Simulation summary

Formula  Symmetry  Case  Method  Remark  Result
CoPt2Ni  P4/mmm  (110) surface, 7.5 Å film  r2SCAN  -  density of states within about 0.2 eV of the Fermi level 1.037 states/eV per atom; spin polarisation near the Fermi level -53.51 %; largest spin moment on one atom 2.257 μB
Nb2Co3Zn2  R-3m  -  PBEsol+DMFT  -  largest lasting moment of a d shell in the paramagnet 0.616 μB; largest instantaneous moment of a d shell 1.749 μB; mass enhancement of the quasiparticles 1.759
ilmenite NiTiO3  R-3  Ir-for-Ni substitution, 1 of 8 replaced  r2SCAN  -  net spin moment of the cell 13 μB; largest spin moment on one atom 1.629 μB
Gd4Sb3 (gadolinium antimonide)  I-43d  Zr-for-Gd substitution, 1 of 16 replaced  PBEsol  -  substitution energy 0.97 eV
FeAlSi (iron aluminum silicide)  I4mm  neutral Si vacancy defect, periodic cell with 27 atoms  HISS  -  density of states within about 0.4 eV of the Fermi level 0.198 states/eV per atom; spin polarisation near the Fermi level -35.97 %; net spin moment of the cell 8.561 μB; largest spin moment on one atom 1.671 μB
Nb2MnSi2 (niobium manganese silicide)  P4/mbm  (100) face, d_slab = 12.6 Å  BEEF-vdW  not the ground state; doubtful: it includes the strain energy of another functional's geometry  surface energy 2.71 J/m²
Pt2CuAl intermetallic  P4/mmm  neutral antisite Al on the Pt sublattice, periodic cell with 32 atoms  PBEsol  -  density of states within about 0.4 eV of the Fermi level 0.254 states/eV per atom
VNi5In intermetallic  P4/mmm  neutral antisite vanadium on the Ni sublattice (10-fold site), periodic cell with 28 atoms  r2SCAN  -  density of states within about 0.4 eV of the Fermi level 0.657 states/eV per atom; spin polarisation near the Fermi level 2.11 %; net spin moment of the cell 3.398 μB; largest spin moment on one atom 1.732 μB
MnCo2Ge  Fm-3m  Zn substituting for Co, 1 in 16  r2SCAN+rVV10  -  density of states within about 0.4 eV of the Fermi level 0.323 states/eV per atom; spin polarisation near the Fermi level 46.15 %; net spin moment of the cell 42.98 μB; largest spin moment on one atom 3.354 μB
Sc5Ga2Te (scandium gallium telluride)  Fmmm  Zn-for-Ga substitution, 1 of 8 replaced  AM05  -  density of states within about 0.4 eV of the Fermi level 1.162 states/eV per atom
MnIn2S2Se2  Cm  Cu-for-Mn substitution, 1 of 4 replaced  LDA  doubtful: it includes the strain energy of another functional's geometry  substitution energy 0.89 eV
ordered Cd0.5Zn0.5Se0.5Te0.5  I2_12_12_1  -  DD-r2SCANH  -  theoretical widest gap near the Fermi level 1.808 eV; theoretical gap between filled and empty levels 1.808 eV